Simulation summary

compound & case & theory & remark & calculated centroid of the lowest minority-spin in-gap impurity band above the VBM [eV] & calculated lower edge of the lowest minority-spin in-gap impurity band relative to the VBM [eV] & calculated top of the lowest minority-spin impurity band in the gap above the valence band edge [eV] & filling of the lowest minority-spin dopant-induced band in the energy gap [%] & percentage of the lowest minority-spin impurity band in the gap residing on Tl [%] & weight of the lowest minority-spin in-gap impurity band on the atoms neighboring Tl [%] \\
\hline
3C-SiC (F-43m) with Tl on 3.12% of the C sites (1.5×10²¹ cm⁻³) & periodic array of neutral dopants, at the undoped r2SCAN lattice, no spin-orbit coupling & HSE06 on r²SCAN geometries & not checked against measurements & 1.74 & 1.74 & 2.14 & 100 & 31 & 27 \\